Q: What does r2SCAN meta-GGA give for the chlorine interstitial in Al7BN8 (Cm, monoclinic) (an ordered alloy) (remark: the spin is unsure; a lower state may be missing; the guest may have taken a host atom's site)?
A: The unpaired electrons (charge +2) is 1, the unpaired electrons (charge +1) is 0.0 and the local moment on the Cl atom (charge +2, in its PAW sphere) is 0.00 μB.

Q: What does rev-vdW-DF2//r2SCAN+rVV10 give for N,N'-diisopropylacetamidine adsorbed on α-cristobalite SiO2(101) with 4.9 single silanols per nm² (coverage 0.61 per nm², intact) (remark: the same calculation in r2SCAN+rVV10 missed its lab check)?
A: The adsorption energy (negative if bound) is -1.13 eV.